DFT results

ZrTiO4 (Cm) | LDA | electron effective mass 1.78 electron masses
NiMn (No. 123), cell parameters taken from MnPd | PBE | computed band gap 0.00 eV; vs expt.: unstrained NiMn (L1_0, P4/mmm): band gap = 0 eV (a metal, no gap)
MoCrB2 (No. 119) | PBEsol | density of states within about 0.2 eV of the Fermi level 0.543 states/eV per atom
carbon (C), isolated sheet, in-plane ε_xx = ε_yy = +1.5% | rVV10 (remark: doubtful) | work function 4.42 eV